Computed values

Formula, Symmetry, Case, Functional, Remark, Result
bcc W Σ3 (111)[1-10] symmetric tilt grain boundary containing Ru solute, -, one segregated atom for every 0.70 nm² of boundary, r2SCAN, this method missed its lab check, segregation energy from a substitutional site in bulk W (negative if bound) (most stable site) -1.54 eV
hexagonal GaN, -, "defect pair of substitutional scandium on the gallium site and substitutional boron on the gallium site, charge +1, spin 1/2, about Cs symmetry, nucleus: N with 3 Ga at 1.94 to 1.96 Å, with the most spin", HSE06, -, isotropic ¹⁴N hyperfine coupling a 32.0 MHz; axial ¹⁴N hyperfine coupling b (A∥ = a + 2b) 37.7 MHz; quadrupole coupling eQVzz/h of ¹⁴N 4.44 MHz; field-gradient asymmetry η 0.05; net spin on the atom (in its Voronoi cell) 0.831 electrons; net s spin on the atom (in its PAW sphere) 0.022 electrons
"ZnO:Be (25 cat%), layered hexagonal structure with the layers fixed flat", -, "epitaxial constraint: wurtzite-phase (0001), biaxial strain -1%, single quasirandom configuration, Zn36Be12O48", r2SCAN, the same calculation in HSE06 missed its lab check, calculated band gap (counting any defect levels) 2.07 eV
amorphous GaZnO_x (Ga/Zn = 2/1), -, "O atom (bonded to 2 Ga and 1 Zn; 3.78 Å from the defect) at interstitial H (charge +1; as a hydroxyl; nearest metals Zn at 2.3 Å, Ga at 2.4 Å, Zn at 2.5 Å, Ga at 2.7 Å and Ga at 3.2 Å)", r2SCAN, "not checked against measurements; a learned potential made the glass; includes a lasting rearrangement of the glass; without the cell's charged background, about 0.2 eV higher per unit of positive charge; with the core hole its sign may differ", initial-state O 1s binding-energy shift (relative to its element's mean in the defect-free film) -0.05 eV; initial-state O 1s binding-energy shift (relative to the same atom without the defect) -0.07 eV
4H-CSi, -, "defect pair of the fluorine interstitial and substitutional vanadium on the silicon site, 4H polytype, charge -1, spin 1/2, on the hexagonal site of Si, about Cs symmetry, nucleus: F with 2 Si at 1.87 to 1.88 Å and 1 V at 1.89 Å, part of the defect, 1.89 Å from the atom with the most spin", PBEsol on HSE06 geometries, a mean over unlike nuclei or directions, net spin on the atom (in its Voronoi cell) 0.015 electrons
Ti2AlN, P63/mmc, "B trapped at a vacancy of Al, B next to 6 Al and 6 Ti", r2SCAN, "rough, from a coarse k-mesh", relaxation volume -7.4 Å³
interstitial H in amorphous In-Ga-Sn oxide (In:Ga:Sn = 1:1:1), -, "mean over sites, Fermi level at the conduction band minimum, against ½H2", HSE06 (relaxed in HSE06), a learned potential made the glass; not checked against measurements, "formation energy (charge +1) -0.99 eV; formation energy (charge -1, counting only the hydride at -1) 1.37 eV"
RhSi, No. 62, "lithium diffusion by exchange with a vacancy, Si-substitutional, in a pair with V_Si, axes chosen so that c > a > b", r2SCAN, -, Bader charge of Li (in the lowest state) 0.84 e; magnetic moment of Li (in the lowest state) 0 μB; relaxation volume (in the lowest state) -4.9 Å³; shortest Li-Rh distance (in the lowest state) 2.45 Å; shortest Li-Si distance (in the lowest state) 2.61 Å
bixbyite In2O3, No. 206, "defect pair of substitutional magnesium on the indium site and substitutional hafnium on the indium site, charge +1, spin 1/2, on the In site with 6 O at a mean 2.18 Å and the In site with 6 O at a mean 2.19 Å, about C1 symmetry, nucleus: Hf with 6 O at 2.04 to 2.18 Å, part of the defect, 4.98 Å from the atom with the most spin", HSE06, the isotropic part lacks core polarization, principal ¹⁷⁷Hf hyperfine value (smallest in size) -0.10 MHz; principal ¹⁷⁷Hf hyperfine value (middle in size) 0.10 MHz; principal ¹⁷⁷Hf hyperfine value (largest in size) -0.11 MHz
ZB InP, -, "indium antisite on the phosphorus site, net magnetization 2 μB (q = +2), 3 μB (q = +1)", HSE06, the spin is unsure; such energies were too low in their lab check, vertical emission energy if radiative (electron capture at charge +2) 0.67 eV; vertical photoionization energy (hole release from charge +2) 0.68 eV
"Cd-doped InAlP2 (P-4m2, 6.25% of In sites substituted, 6.8×10²⁰ cm⁻³)", -, "chemically ordered alloy, periodic neutral impurities, r2SCAN lattice of the undoped host", r2SCAN, not checked against measurements, mean linear lattice strain if the cell were freed -0.018 %; lattice strain along c if the cell were freed 0.357 %; lattice strain perpendicular to c if the cell were freed -0.205 %; linear lattice strain per dopant density -0.26 Å³; calculated change in the band gap from the dopants' lattice strain alone -0.020 eV
HfSiO4, I41/amd, Pd on Si's site, HSE06, -, "distance from the Pd atom to its nearest neighbour, O (charge +1) 1.81 Å; displacement of the Pd atom from the lattice site (charge +1) 0.02 Å; distance from the Pd atom to its nearest neighbour, O (charge 0) 1.83 Å; displacement of the Pd atom from the lattice site (charge 0) 0.08 Å; distance from the Pd atom to its nearest neighbour, O (charge -1) 1.87 Å; displacement of the Pd atom from the lattice site (charge -1) 0.47 Å"